At the r2SCAN+rVV10 level, Cl₃In₂Na [Cmmm] shows a formation energy of -1.4 eV per atom. At the DFT (PBEsol) level, CaMg₂ [Fd3̄m] shows a resistivity at 300 K of 10 μΩ cm. At the hybrid DFT (HSE06) level, tantalum pentoxide [I4̄] shows a computed band gap of 4.4 eV. As measured, Ta2O5 (phase not stated) has a band gap of 4.0 eV (approximate). According to hybrid DFT (HSE06), kalsilite (AlKO₄Si) [P6₃] has a computed least direct gap of 6.43 eV. At the G0W0 from r2SCAN level, F₂KN₃P₂ [P31m] shows a computed excess of the least direct gap over the band gap by G0W0, before the exciton of 0.59 eV. At the DFT (r2SCAN) level, Ca₂Rh₂Zn [C2/c] shows a width of the hyperbolic range of photon energy of 0.00 eV, a chroma C* of 1, a lightness L* of 76, a redness a* of 0.00, a yellowness b* of 1 and a least plasma energy over polarisations of 2.42 eV. According to DFT (r2SCAN), B₂Fe₃U [P6/mmm] has a largest atomic moment of 1.97 μB, a magnetisation of 0.22 T, a size of the spin polarisation at Fermi level of 59 % and a lead of parallel spins over the best other order of -26 meV per magnetic atom. According to DFT (r2SCAN), F₃InSn [P2₁/c] has a computed Kane energy of the transition across the least direct gap of 0.24 eV. At the r2SCAN+rVV10 level, Bi2InS4I [C2/m] shows a static dielectric constant of 34. According to PBEsol, Reuss's bound at 300 K, OsSi₃Sr [I4mm] has a Reuss bulk modulus at 300 K by PBEsol of 102 GPa. According to DFT (r2SCAN), GeHSc [Pnma] has a density of 4.97 g/cm³, an energy above competing phases of 48 meV/atom, a cohesive energy of 4.04 eV/atom and a states at Fermi level of 0.24 per eV per atom. At the G0W0 with the Bethe-Salpeter equation (from r2SCAN) level, CF₅NO [P1] shows a computed optical gap by G0W0 and the Bethe-Salpeter equation of 3.03 eV, an energy of the lowest direct exciton by G0W0 and the Bethe-Salpeter equation of 3.03 eV and a computed binding energy of the exciton that the optical gap counts of 6.34 eV. At the DFT (r2SCAN) level, ScRu2Si2 [Pbcm] shows a lead of parallel spins over the best other order of -11 meV per magnetic atom. According to DFT (r2SCAN), BNaO₆Si₂ [P4₃] has a volume of 11 Å³ per atom. At the r2SCAN, from the optical spectrum level, AcTe [P6₃/mmc] shows a plasma energy of the free electrons of 2.50 eV. At the DFT (r2SCAN) level, cesium triiodide [Pnma] shows a density of 4.27 g/cm³, an energy above competing phases of -16 meV/atom and a cohesive energy of 2.07 eV/atom. In experiments on CsI3 (Pnma), the density is 4.47 g/cm³ (orthorhombic, 298 K).